compound & space group & case & theory & result \\
\hline
CoPd & - & (100) film, about 8 Å thick ({110} on the underlying cubic axes), with Ir for the outermost Pd & r2SCAN meta-GGA & density of states within about 0.2 eV of the Fermi energy 0.830 states/eV per atom; spin polarisation of the electronic states near the Fermi level -65.90 %; max. atomic spin moment ms 2.203 μ_B \\
palladium(II) bromide & R-3m & atomically thin sheet, 2-layer & rev-vdW-DF2 & average nearest-neighbor distance 2.640 angstrom; thickness between the outermost atoms 8.604 angstrom; mean interlayer spacing ⟨d⟩ 5.660 angstrom \\